First-principles data

We ran transition-state theory on r2SCAN+rVV10 on the reaction C6H6O3P* + H* → PhPO3H2 at a full inhibitor layer of phenylphosphonic acid (bound by PhPO3H2 + OH* → PC6H6O3* + H2O; 3.6 per nm²) on amorphous Al2O3 surface with an OH density of 7.2 nm⁻² (1.11 nm² cell) (remark: this method missed its lab check on layers' densities and losses; one patch of a glass that a learned potential made; other bonds change too; the loss may only thin the layer; the saddle may be that of another motion; the slab has a lower form; with estimated vibrations) and found that its log10(r_net / s⁻¹) per site at 150 °C, competing reactions neglected is -32.1, its log10(r_net / s⁻¹) per site at 250 °C, competing reactions neglected is -22.5, its log10(r_net / s⁻¹) per site at 350 °C, competing reactions neglected is -16.0 and its log10(r_net / s⁻¹) per site at 450 °C, competing reactions neglected is -11.3. We ran LAK on r2SCAN geometries on an O atom (bonded to 1 In, 1 Ga and 1 Zn at 1.82 to 2.07 Å) in a-InGaZnO4 (low density, 5.24 g/cc) (defect-free, quenched sample 4) (remark: such values missed their lab check; a learned potential made the glass) and found that its nuclear quadrupole coupling constant C_Q of ¹⁷O is 5.08 MHz. We ran PBEsol on Dy-doped m-ZrO2 (P21/c), 12.5 cat% Dy, with 3.12% compensating O vacancies (stress-free, one quasi-random Zr28Dy4O62 cell) and found that its mean static k value at fixed strain is 20.3, its ε_min^S (static, smallest principal value) is 17.5, its intermediate principal value of the clamped static dielectric tensor is 20.8 and its ε_max^S (static, largest principal value) is 22.6. When a Ga atom (bonded to 4 O; 2.76 Å from the defect) at an O vacancy (charge 0; the missing O was bonded to 2 Ga and 1 Zn; nearest metals Ga at 1.4 Å, Ga at 1.5 Å, Zn at 2.1 Å, Ga at 2.8 Å and Ga at 3.7 Å) in a-InGaZnO (In:Ga:Zn = 2:1:1) is calculated with r2SCAN (remark: such values missed their lab check; a learned potential made the glass), the nuclear quadrupole coupling constant C_Q of ⁷¹Ga is 15.5 MHz and the EFG asymmetry parameter η is 0.89. We ran r2SCAN on r2SCAN+rVV10 geometries on a Si atom (bonded to 4 F) of intact adsorbed SiF4 on bare AlN(10-10) (coverage 1.08 per nm²) (remark: at best metastable, as a reacted form is lower; less sure, as electrons probably drifted into a level that the hole pulls down) and found that its net Bader charge of the core-ionized silicon atom, core-hole charge included is 3.54 e and its extra electrons in the adsorbate's Bader volumes with the core hole relative to the ground state (overestimate of charge transfer) is 0.34. We ran optB88-vdW//rev-vdW-DF2 on CH2CCH2 adsorbed on Ru(10-11) (remark: the same calculation in rev-vdW-DF2 missed its lab check on binding energies) and found that its harmonic ΔG_ads at 200 °C, 10 Pa is -1.42 eV, its harmonic ΔG_ads at 300 °C, 10 Pa is -1.14 eV and its harmonic ΔG_ads at 400 °C, 10 Pa is -0.87 eV. We ran r2SCAN ΔSCF on HSE06 geometries on an N atom (bonded to 3 Si at 1.72 to 1.79 Å; 0.0 Å from the defect's centre; 5.1 Å into the amorphous Si3N4 from the interface) at an N dangling bond (backed by three Si) (charge -1; 5.1 Å into the amorphous Si3N4 from the interface) in a stack of Si3N4/Si(111) (remark: atoms' shifts narrowly missed their lab check; one small model of the interface) and found that its N 1s core-level shift with respect to the mean binding energy in the interior of a-Si3N4 without the defect is -0.62 eV. We ran r2SCAN on an O atom (bonded to 1 In, 1 Ga and 1 Zn; 3.25 Å from the defect) at interstitial H (charge -1; as H on metal; nearest metals Zn at 1.7 Å, Zn at 1.7 Å, Ga at 2.6 Å, Zn at 2.7 Å and Ga at 3.0 Å) in a-InGaZnO (In:Ga:Zn = 1:3:6) (remark: such values missed their lab check; a learned potential made the glass; usually not the lowest form at this charge; the sign means little, as η is near 1) and found that its nuclear quadrupole coupling constant C_Q of ¹⁷O is 4.15 MHz and its EFG asymmetry parameter η is 0.91.